Computed values

With WC, we obtain for KRb3Li4Te4 in I4mm a mean electron effective mass of 0.23 electron masses.
With r2SCAN+D4, we obtain for Ga5H9 in I4mm an onset of strong absorption (10 per μm) of 3.265 eV, a reflectance at 589 nm of 14.68 %, a refractive index at 589 nm of 2.242, an extinction coefficient at 589 nm of 0.000, a refractive index at 193 nm of 1.620 and an extinction coefficient at 193 nm of 1.245.